{"formula": "Sc2Sb2S3Te3", "sg": "Pm", "xc": "r2SCAN+D3(BJ)", "E_form [eV per atom]": -1.0}
{"formula": "Mn2Fe3Pt2Ni3", "sg": "P4mm", "case": "(110) surface, 5.5 Å film", "xc": "HSEsol", "remark": "not the ground state", "calculated energy gap [eV]": 0.0}
{"formula": "PuOBr (plutonium oxybromide)", "sg": "No. 129", "case": "(100) face, slab thickness = 8.1 Å", "xc": "optPBE-vdW", "remark": "doubtful", "density of electronic states g(E) within roughly 0.2 eV on either side of the Fermi level [states/eV per atom]": 1.696, "spin polarisation near the Fermi level [%]": 100}
{"formula": "PdPtNi2Ge2", "sg": "P4mm", "case": "Ga substituting for Ge (next to 4 Ni, 1 Pd and 4 Pt), 1 in 8", "xc": "TM", "remark": "doubtful: it includes the strain energy of another functional's geometry", "substitutional energy [eV]": -0.2}